Simulation summary

Sb5 cluster on Ti(0001), most stable horizontal arrangement by DFT (PBEsol) (remark: the program warned about an electronic state; the slab's magnetism may be an artefact) -> shortest Sb-Sb bond length in the cluster 3.02 Å, shortest bond length to surface Ti 2.65 Å, Σm_Hirshfeld over the cluster atoms (spin only) 0.0 Bohr magnetons, energy to detach the cluster from the support with its shape held frozen (positive if bound) 17.53 eV
Sb_3 on the (101) face of α-cristobalite SiO2, single silanol number 4.9 OH/nm², most stable horizontal arrangement by r²SCAN+rVV10 (remark: the flat form isn't level) -> shortest Sb-Sb bond length in the cluster 2.69 Å, shortest bond length to surface H 2.93 Å, qB(cluster) 0.10 e, Σm_Hirshfeld over the cluster atoms (spin only) 0.9 Bohr magnetons, energy to detach the cluster from the support with its shape held frozen (positive if bound) 0.53 eV
a 5-atom Sb cluster on bare monoclinic HfO2(-111), lowest flat-lying form by r²SCAN+rVV10 -> shortest Sb-Sb bond length in the cluster 2.70 Å, shortest bond length to surface O 2.04 Å, qB(cluster) 0.17 e, Σm_Hirshfeld over the cluster atoms (spin only) 0.8 Bohr magnetons, energy to detach the cluster from the support with its shape held frozen (positive if bound) 2.59 eV
supported Sb_3 cluster on bare TiN(111), Ti-terminated, most stable horizontal arrangement by DFT (PBEsol) (remark: includes a change of the slab's own moment; the slab's magnetism may be an artefact) -> shortest Sb-Sb bond length in the cluster 3.41 Å, shortest bond length to surface Ti 2.77 Å, qB(cluster) -2.31 e, Σm_Hirshfeld over the cluster atoms (spin only) 0.0 Bohr magnetons, energy to detach the cluster from the support with its shape held frozen (positive if bound) 12.82 eV
a 2-atom Sb cluster on Mo(110), lowest flat-lying form by r²SCAN+rVV10 -> shortest Sb-Sb bond length in the cluster 3.38 Å, shortest bond length to surface Mo 2.70 Å, qB(cluster) -0.65 e, Σm_Hirshfeld over the cluster atoms (spin only) 0.0 Bohr magnetons, energy to detach the cluster from the support with its shape held frozen (positive if bound) 8.35 eV